Simulation summary

Crystal, Space group, System, Functional, Remark, "in-plane migration barrier, (001) plane [eV]", Upper bound on the 3D migration barrier [eV], "Peak energy of the highest impurity–vacancy exchange step, measured from the most strongly bound impurity–vacancy pair [eV]"
hexagonal NbB2, P6/mmm, "rhenium diffusing by the vacancy mechanism, Nb-site substitutional–vacancy pair, vacancy also on the Nb site", optB86b-vdW on r²SCAN geometries, not checked against measurements; activation energies built on it missed their lab check, 5.05, 7.88, 4.20